First-principles data

r2SCAN run on CoIn8 in I422, tetragonal finished: bulk modulus K = 33 GPa
r2SCAN run on CeCsSe4Si in P2_12_12_1, orthorhombic finished: bulk modulus K = 19 GPa
r2SCAN run on Ag2MgSiSe3S in Cm finished: bulk modulus K = 56 GPa
r2SCAN run on AlCr2GePt2 in P-6m2, hexagonal finished: bulk modulus K = 157 GPa
r2SCAN run on MgTeO4 in P21/c finished: bulk modulus K = 148 GPa
r2SCAN+rVV10 run on Ca2Bi in I4/mmm finished: bulk modulus K = 36 GPa
r2SCAN run on CdF6Sn in R-3, rhombohedral finished: bulk modulus K = 17 GPa
r2SCAN run on GaSi2Y6 in P-62m, hexagonal finished: bulk modulus K = 66 GPa